r2SCAN+rVV10 run on Ce-alloyed polar Pca2₁ Hf0.5Zr0.5O2 with Ce on 6.25% of cation sites, one Hf15Zr15Ce2O64 quasi-random supercell as a single-domain (111) film, equibiaxial strain of +2%, Voigt axes set with 1 on the long axis and 3 on the polarization vector counted from the fluorite structure (remark: not checked against measurements) finished: C11 = 303 GPa, C22 = 374 GPa, C33 = 369 GPa, C23 = 117 GPa, C13 = 83 GPa, C12 = 110 GPa
r2SCAN+rVV10 run on Ce-alloyed polar Pca2₁ ZrO2 with Ce on 9.38% of cation sites, unstressed, one Zr29Ce3O64 special quasi-random structure, single-domain, long axis labelled 1, positive 3 along the polarization relative to the fluorite parent phase (remark: not checked against measurements) finished: C11 = 356 GPa, C22 = 379 GPa, C33 = 368 GPa, C23 = 131 GPa, C13 = 114 GPa, C12 = 144 GPa
DFT (PBEsol) run on polar orthorhombic (Pca21) HfO2 with La on 12.5% of the cation sites, Ce on 6.25% of the cation sites and compensating vacancies on 3.12% of the O sites, stress-free, one quasi-random Hf26La4Ce2O62 cell, single domain, axis 1 the long one and 3 along the polarization as counted from fluorite (remark: not checked against measurements; the polar phase is strongly distorted) finished: C11 = 326 GPa, C22 = 365 GPa, C33 = 361 GPa, C23 = 135 GPa, C13 = 114 GPa, C12 = 130 GPa
DFT (PBEsol) run on ZrO2 (polar orthorhombic Pca2₁) doped with Mg on 3.12% of the cation sublattice and charge-balanced by vacancies on 1.56% of O sites, one Zr31MgO63 quasi-random supercell as a single-domain (001) film, equibiaxial strain of +1%, Voigt axes set with 1 on the long axis and 3 on the polarization vector counted from the fluorite structure (remark: not checked against measurements) finished: C11 = 301 GPa, C22 = 352 GPa, C33 = 346 GPa, C23 = 113 GPa, C13 = 92 GPa, C12 = 108 GPa
r2SCAN meta-GGA run on ZrO2 (polar orthorhombic Pca2₁) doped with Zn on 3.12% of the cation sublattice and charge-balanced by vacancies on 1.56% of O sites, one Zr31ZnO63 quasi-random supercell as a single-domain (111) film, equibiaxial strain of 0%, Voigt axes set with 1 on the long axis and 3 on the polarization vector counted from the fluorite structure (remark: not checked against measurements) finished: C11 = 326 GPa, C22 = 369 GPa, C33 = 372 GPa, C23 = 123 GPa, C13 = 98 GPa, C12 = 123 GPa
r2SCAN+rVV10 run on polar orthorhombic (space group No. 29) ZrO2 with Si on 3.12% of cation sites and uncompensated V_O on 3.12% of the O sublattice, unstressed, one Zr31SiO62 special quasi-random structure, single-domain, long axis labelled 1, positive 3 along the polarization relative to the fluorite parent phase (remark: not checked against measurements) finished: C11 = 353 GPa, C22 = 372 GPa, C33 = 343 GPa, C23 = 126 GPa, C13 = 109 GPa, C12 = 144 GPa
HSE06 hybrid DFT run on Ca and Zr co-doped wurtzite GaN (12.5% and 12.5% of cation sites, respectively), zero pressure, one Ga36Ca6Zr6N48 SQS, single-domain state (remark: not checked against measurements) finished: C11 = 272 GPa, C12 = 128 GPa, C13 = 108 GPa, C33 = 245 GPa, C44 = 76 GPa
DFT-LDA run on O-deficient orthorhombic Pca2_1 ZrO2 with uncompensated vacancies on 6.25% of the O sites, zero stress, Zr32O60 supercell, single domain, axis 1 ∥ long axis, axis 3 ∥ P (fluorite reference) (remark: not checked against measurements) finished: C11 = 376 GPa, C22 = 354 GPa, C33 = 271 GPa, C23 = 112 GPa, C13 = 118 GPa, C12 = 166 GPa
r2SCAN meta-GGA run on wurtzite ZnO with Ca on 8.33% of the cation sites, (0001) film at +3% biaxial strain, one quasi-random Zn44Ca4O48 cell, single domain (remark: not checked against measurements) finished: C11 = 188 GPa, C12 = 109 GPa, C13 = 98 GPa, C33 = 139 GPa, C44 = 45 GPa
r2SCAN+rVV10 run on Ca and Hf co-doped wurtzite AlN (16.7% and 16.7% of cation sites, respectively), (0001) film, biaxial strain ε = +2%, one Al32Ca8Hf8N48 quasirandom cell, no domain walls (remark: not checked against measurements) finished: C11 = 256 GPa, C12 = 119 GPa, C13 = 110 GPa, C33 = 189 GPa, C44 = 94 GPa
DFT (PBEsol) run on polar orthorhombic ZrO2 whose cation sites are 3.12% La and 3.12% Y, with 1.56% of the O sites vacant to compensate, unstressed, one Zr30LaYO63 special quasi-random structure, single-domain, long axis labelled 1, positive 3 along the polarization relative to the fluorite parent phase (remark: not checked against measurements) finished: C11 = 346 GPa, C22 = 348 GPa, C33 = 345 GPa, C23 = 116 GPa, C13 = 109 GPa, C12 = 138 GPa
DFT (PBEsol) run on Ti-alloyed polar Pca2₁ ZrO2 with Ti on 6.25% of cation sites, one Zr30Ti2O64 quasi-random supercell as a single-domain (111) film, equibiaxial strain of +2%, Voigt axes set with 1 on the long axis and 3 on the polarization vector counted from the fluorite structure (remark: not checked against measurements) finished: C11 = 246 GPa, C22 = 343 GPa, C33 = 349 GPa, C23 = 107 GPa, C13 = 64 GPa, C12 = 83 GPa
r2SCAN+rVV10 run on wurtzite GaN with Sr on 8.33% of the cation sites and Ge on 8.33% of the cation sites, stress-free, one quasi-random Ga40Sr4Ge4N48 cell, single domain (remark: not checked against measurements) finished: C11 = 301 GPa, C12 = 123 GPa, C13 = 100 GPa, C33 = 325 GPa, C44 = 79 GPa
DFT (PBEsol) run on polar Pca2₁ phase of HfO2 with 12.5 cat.% La and 12.5 cat.% Nb, unstressed, one Hf24La4Nb4O64 special quasi-random structure, single-domain, long axis labelled 1, positive 3 along the polarization relative to the fluorite parent phase (remark: not checked against measurements) finished: C11 = 241 GPa, C22 = 345 GPa, C33 = 293 GPa, C23 = 115 GPa, C13 = 61 GPa, C12 = 106 GPa
HSE06 hybrid DFT run on polar orthorhombic (Pca21) HfO2 with Sr on 3.12% of the cation sites and compensating vacancies on 1.56% of the O sites, stress-free, one quasi-random Hf31SrO63 cell, single domain, axis 1 the long one and 3 along the polarization as counted from fluorite (remark: not checked against measurements) finished: C11 = 360 GPa, C22 = 396 GPa, C33 = 395 GPa, C23 = 126 GPa, C13 = 104 GPa, C12 = 136 GPa
r2SCAN meta-GGA run on Hf0.5Zr0.5O2 (polar orthorhombic Pca2₁) doped with Gd on 6.25% of the cation sublattice and charge-balanced by vacancies on 1.56% of O sites, one Hf15Zr15Gd2O63 quasi-random supercell as a single-domain (111) film, equibiaxial strain of 0%, Voigt axes set with 1 on the long axis and 3 on the polarization vector counted from the fluorite structure (remark: not checked against measurements) finished: C11 = 351 GPa, C22 = 381 GPa, C33 = 379 GPa, C23 = 125 GPa, C13 = 107 GPa, C12 = 138 GPa